Simulation summary

Formula & Space group & Functional & Remark & Highest phonon wavenumber at q = 0 (without LO–TO splitting) [1/cm] \\
\hline
ordered Hf0.5Ti0.5Nb4 & Cmmm, no. 65 & r2SCAN & without LO-TO splitting & 217 \\
lanthanum dititanate & C2/m, no. 12 & r2SCAN & without LO-TO splitting & 846 \\
K2VBr3F & Immm, no. 71 & HSE06 & not the ground state; without LO-TO splitting & 379 \\
ScIrPdIn & I-4m2 & MACE-MPA-0 (machine-learned potential) & without LO-TO splitting & 210 \\
CaCdSi & P6_3/mmc, no. 194 & vdW-DF3-opt2 & without LO-TO splitting & 289 \\
Re3Si4 & I4/mmm & PET-MAD-S 1.6 (machine-learned potential) & without LO-TO splitting & 420 \\
La2In2TeSe3 & Pm, no. 6 & PET-OMAD-S (machine-learned potential) & without LO-TO splitting & 174 \\
PbSnS2 & P6_3mc, no. 186 & rVV10 & doubtful: it relaxed to a cell whose proportions differ from the given one's by over 8%; without LO-TO splitting & 272 \\